Computed values

DSH gives a Si substitutional on N (next to 1 Al and 3 Ga) in ordered Ga<sub>0.75</sub>Al<sub>0.25</sub>N (Pmm2) (on 1 of 16 sublattice sites) a calculated energy gap between occupied and unoccupied states of 1.423 eV, a net magnetic moment of the simulation cell (spin only) of 1 μB and a largest atomic spin magnetic moment of 0.223 μB.